Calculated properties

the reaction Ir(C2H4)2(Cp)* → Ir(C2H4)2* + (Cp)* on Ir(211) precovered with 5.5 H per nm², 1.82 nm² cell by harmonic transition-state theory on r2SCAN+rVV10//rev-vdW-DF2 (remark: the same calculation in rev-vdW-DF2 missed its lab check on clean surfaces' barriers; an adsorbate's ring lies on the surface, and has nearly left its metal; the barrier may be far too high, as the path may not begin at the reactant's lowest pose; may be too fast, as any rise to the separated fragments isn't counted) -> base-10 logarithm of the forward reaction rate constant in s⁻¹ at 200 °C -2.1, base-10 logarithm of the forward reaction rate constant in s⁻¹ at 300 °C 0.5, base-10 logarithm of the forward reaction rate constant in s⁻¹ at 400 °C 2.3
the reaction H2O* + O* → 2 OH* on Rh(100) by harmonic transition-state theory on rev-vdW-DF2 (remark: this method missed its lab check on barriers; the saddle is mainly another motion than the bond's breaking) -> log10 of the forward reaction rate per site in s⁻¹ at unit coverages and 200 °C 11.4, log10 of the forward reaction rate per site in s⁻¹ at unit coverages and 300 °C 11.2, log10 of the forward reaction rate per site in s⁻¹ at unit coverages and 400 °C 11.1
the reaction AlH2(dmap)* → AlH(dmap)* + H* on Al/Cu-terminated θ-CuAl2(101), dmap: 1-dimethylamino-2-propoxide by harmonic transition-state theory on optB88-vdW//rev-vdW-DF2 (remark: the same calculation in rev-vdW-DF2 missed its lab check on barriers; a bond is so stretched that an adsorbate may be little more than its pieces; the path may not begin at the reactant's pose) -> base-10 logarithm of the forward reaction rate constant in s⁻¹ at 200 °C 9.6, base-10 logarithm of the forward reaction rate constant in s⁻¹ at 300 °C 10.1, base-10 logarithm of the forward reaction rate constant in s⁻¹ at 400 °C 10.5
the reaction Si3H8* + I* → SiH3SiH2SiH2* + HI* on Si-terminated HfSi(210) (axes b < c < a) by harmonic transition-state theory on rev-vdW-DF2 (remark: this method missed its lab check on barriers; an adsorbate has partly split) -> log10 of the forward reaction rate per site in s⁻¹ at unit coverages and 200 °C 1.1, log10 of the forward reaction rate per site in s⁻¹ at unit coverages and 300 °C 3.2, log10 of the forward reaction rate per site in s⁻¹ at unit coverages and 400 °C 4.7, log10 of the reverse rate coefficient in s⁻¹ per surface site at 300 °C, for unit coverages of the reacting species 12.3
reaction Mo((CH3)3CN)2Cl2* → Mo(CH3C(CH2)(CH3)N)((CH3)3CN)Cl2* + H* on Mo(110) precovered with 5.7 CH3 per nm², surface cell area 1.75 nm² by harmonic transition-state theory on RPBE//rev-vdW-DF2 (remark: a ligand has nearly left the adsorbed molecule; may be too fast, as any rise to the separated fragments isn't counted; the reactant is unbound in this method, so this means little) -> base-10 logarithm of the forward reaction rate constant in s⁻¹ at 200 °C 1.7, base-10 logarithm of the forward reaction rate constant in s⁻¹ at 300 °C 3.6, base-10 logarithm of the forward reaction rate constant in s⁻¹ at 400 °C 5.0
reaction CH4* → CH3* + H* on Si-terminated IrSi(011) (axes b < a < c) precovered with 8.9 CH3 per nm², surface cell area 1.57 nm² by harmonic transition-state theory on optB88-vdW//rev-vdW-DF2 (remark: the same calculation in rev-vdW-DF2 missed its lab check on clean surfaces' barriers; the layer rearranges into a lower form than its reference; the layer has a lower arrangement that the search missed; counts from the reactant's rearranged layer; the top may be too high, as its layer is in a higher form than the reactant's) -> base-10 logarithm of the forward reaction rate constant in s⁻¹ at 200 °C -11.3, base-10 logarithm of the forward reaction rate constant in s⁻¹ at 300 °C -7.7, base-10 logarithm of the forward reaction rate constant in s⁻¹ at 400 °C -5.2
the reaction CH3CH2I* → C2H5* + I* on Ru(0001) precovered with 3.1 Me-amd per nm², 1.59 nm² cell, Me-amd: N,N'-dimethylacetamidinate by harmonic transition-state theory on rev-vdW-DF2 (remark: this method missed its lab check on clean surfaces' barriers) -> base-10 logarithm of the forward reaction rate constant in s⁻¹ at 200 °C 9.5, base-10 logarithm of the forward reaction rate constant in s⁻¹ at 300 °C 10.0, base-10 logarithm of the forward reaction rate constant in s⁻¹ at 400 °C 10.4, log10 of the reverse rate coefficient in s⁻¹ per surface site at 300 °C, for unit coverages of the reacting species 0.6
reaction AlH3(N(CH3)3)* → AlH3* + N(CH3)3* on Al/Rh-terminated RhAl(110) precovered with 15.8 Al per nm², surface cell area 1.01 nm² by harmonic transition-state theory on RPBE//rev-vdW-DF2 (remark: the surface itself rearranges; an adsorbed state may be short-lived; the barrier may be too high, as the path starts above the reactants' lowest state; may be too fast, as any rise to the separated fragments isn't counted) -> base-10 logarithm of the forward reaction rate constant in s⁻¹ at 200 °C 7.6, base-10 logarithm of the forward reaction rate constant in s⁻¹ at 300 °C 8.6, base-10 logarithm of the forward reaction rate constant in s⁻¹ at 400 °C 9.3